an O vacancy near the interface of amorphous Y2O3 on amorphous SiO2, 0.2 Å into the amorphous SiO2 from interface 1, at a site bonded to 2 Si + 1 Y
functional: DFT (r2SCAN)
remark: one site in one model; a metastable level in HSE06; the same calculation in HSE06 missed its lab check
E(+1/0) − EV, with EV of amorphous Y₂O₃: 0.01 eV